DFT results

The copper interstitial (Cuᵢ) in alpha-alumina (charge +3, spin 1, about S6 symmetry, nucleus: Al with 6 O at 1.81 to 2.12 Å, 3.73 Å from the atom with the most spin, mean of 6 alike) was studied in HSE06 (remark: the isotropic part lacks core polarization), where its principal ²⁷Al hyperfine coupling of smallest magnitude equals -0.78 MHz, its aluminum-27 A-tensor principal value ranked second by magnitude equals 0.85 MHz and its largest-magnitude principal component of A(²⁷Al) equals -0.86 MHz.